DFT results

## non-crystalline 29Bi2O3-7.7HfO2-6.5SiO2-56.8TeO2 (mol%)
r2SCAN with HSE06's shift results
remark: a learned potential made the glass
calculated Tauc gap: 3.55 eV
refractive index at 633 nm: 2.244

## non-crystalline 77Ta2O5·23Y2O3
r2SCAN with HSE06's shift results
remark: a learned potential made the glass
calculated Tauc gap: 4.76 eV
refractive index at 633 nm: 2.091

## amorphous Si85B15 oxide
r2SCAN results
remark: a learned potential made the glass
static dielectric constant: 3.58

## non-crystalline Si0.4Hf0.35Zr0.25O0.858N0.761
r2SCAN results
remark: a learned potential made the glass
static dielectric constant: 16.5

## non-crystalline 22.7Ga2O3-36.8SnO2-27ZrO2-13.5ZnO (mol%)
r2SCAN+rVV10 results
remark: a learned potential made the glass
density: 5.750 g/cm³
Young's modulus: 123 GPa
mean coordination of the cations: 5.34
mean bond length: 2.022 Å
formation energy: -2.27 eV/atom

## non-crystalline 85TiO2·15HfO2
r2SCAN results
remark: a learned potential made the glass
static dielectric constant: 29.2

## non-crystalline 41HfO2·35ZrO2·24TiO2
r2SCAN with HSE06's shift results
remark: a learned potential made the glass
calculated Tauc gap: 4.38 eV
refractive index at 633 nm: 2.203

## a-Co62Fe17B21
r2SCAN results
remark: a learned potential made the glass
density: 8.102 g/cm³
mean coordination: 12.2
mean bond length: 2.411 Å
formation energy: 0.00929 eV/atom

## non-crystalline 36.2In2O3·46.2ZnO·17.7Ga2O3
r2SCAN+rVV10 results
remark: a learned potential made the glass
density: 6.213 g/cm³
Young's modulus: 103 GPa
mean coordination of the cations: 4.96
mean bond length: 2.061 Å
formation energy: -1.77 eV/atom

## non-crystalline 50SiO2·30ZrO2·20HfO2
r2SCAN results
remark: a learned potential made the glass
static dielectric constant: 9.54

## amorphous Zr80Hf20 oxide
r2SCAN+rVV10 results
remark: a learned potential made the glass
density: 6.236 g/cm³
Young's modulus: 139 GPa
mean coordination of the cations: 6.43
mean bond length: 2.127 Å
formation energy: -3.67 eV/atom

## amorphous As23Si7Se70
r2SCAN results
remark: a learned potential made the glass
static dielectric constant: 8.52